Calculated properties

We ran CHGNet 0.3.0 (machine-learned potential) on Ga2AlP3 (Cm) (at 2 GPa) and found that its volume is 20 Å³ per atom. We ran r2SCAN+D3(BJ) on 3R-molybdenum(IV) selenide (uniaxial strain ε = +2% along [0001]) and found that its volume is 21 Å³ per atom.